With HSE06, we obtain for an Au_{i} center in β-silicon nitride (charge 0, spin 1/2, about C3h symmetry, nucleus: N with 3 Si at 1.75 to 1.77 Å, 2.54 Å from the atom with the most spin, mean of 3 alike) a p-orbital spin population in the atom's PAW sphere of 0.055 electrons.